First-principles data

Within DFT-PBEsol, tetragonal Ca2Ti2As2OCl2 (space group I4/mmm) ((001)-plane biaxial strain: +0.75%) is found to have a net moment of 0.00 μB per atom. monoclinic MnAu3Ga (space group P2_1/m) (FM) was studied in DFT (r2SCAN), where its net moment equals 0.85 μB per atom. Within rMGGAC, antiperovskite FeCo3N (+2.4% uniaxial deformation along [110]) is found to have a net moment of 1.62 μB per atom. Within TM, V2CrB6 (space group P6/mmm) is found to have a net moment of 0.11 μB per atom.